First-principles data

bare W(110), reaction HfCp(NMe2)3 → Hf(C5H5)(NMe2)2* + NMe2* (HfCp(NMe2)3 = (cyclopentadienyl)tris(dimethylamido)hafnium) at a full inhibitor layer of butylphosphonic acid (bound by BuPO3H2 → PC4H10O3* + ½ H2; 5.4 per nm²), 1.48 nm² cell by r2SCAN+rVV10 (remark: not checked against measurements; a surface atom is drawn up, over an unknown barrier; from a constrained structure, not a true saddle) → energy of the transition state with respect to the separated reactants 9.55 eV, activation energy Ea referenced to the adsorbed state 10.24 eV, shift of the transition-state energy by the inhibitor, inhibited less uninhibited surface, each at its best site 12.52 eV
C49 ZrSi2, r2SCAN-relaxed structure, c < a < b by r2SCAN + Boltzmann transport with a constant mean free path (remark: this method missed its lab check; a component's sign depends on the scattering that is assumed; so anisotropic that a polycrystal's value can lie far from the mean) → 295 K ordinary Hall coeff. (low field, B along a, − for electrons, + for holes) -18.3 ×10⁻¹⁰ m³/C, ordinary low-field Hall coefficient RH for B ∥ b at 295 K (negative for electrons) -5.30 ×10⁻¹⁰ m³/C, initial slope dρ_H/dB of the ordinary Hall resistivity at 295 K for B ∥ c (negative if electron-like) -20.1 ×10⁻¹⁰ m³/C, low-field ordinary Hall constant at 295 K, averaged over field directions (positive if hole-like) -14.6 ×10⁻¹⁰ m³/C
a single Ru adatom on Mo(100) by DFT (PBEsol) (remark: a lower site may have been missed) → energy change on exchange with a top-layer atom -0.228 eV
gaseous Sc(SiMe3)Cl2⁺, doublet, rearranged, cation of: dichloro(trimethylsilyl)scandium by ωB97X-D3(BJ) → ZPE 3.101 eV
MgAl2O4 spinel (Fd-3m), N replacing O, dopant-favourable growth limit, (Δμ_N, Δμ_O) = (-1.03, -4.13) eV with respect to the elements by r2SCAN with HSE06 band edges (remark: an unsure finite-size correction; not checked against measurements) → defect formation energy at the valence band maximum (q = +5) -0.58 eV, defect formation energy at the valence band maximum (q = +4) -1.11 eV, defect formation energy at the valence band maximum (q = +3) -0.48 eV
Ir(111), with a quarter layer of O in fcc hollows (2×2), O atom (in C5MoO5; bonded to C; O-C 1.13 Å) of reacted Mo(CO)6 (split into C5MoO5 (on Ir and O) and CO (on Ir)), coverage 0.98 per nm² by r2SCAN ΔSCF on r2SCAN+rVV10 geometries (remark: not checked against measurements; other products may be lower) → initial-state part of the O 1s shift (relative to O bonded to C in gaseous hexacarbonylmolybdenum, after adding the adsorbate-free surface's work function) 1.03 eV
reaction CH3C(CH3)CHC(CH3)CH3* → Hdmpd* + H* on Ru(10-15), Hdmpd: 2,4-dimethyl-1,3-pentadiene by RPBE//rev-vdW-DF2 → activation energy from the adsorbed reactant 0.36 eV
LuNiGe3 (Cmmm), r2SCAN structure, axes c < a < b by r2SCAN meta-GGA → average carrier speed at the Fermi level 7.79 ×10⁵ m/s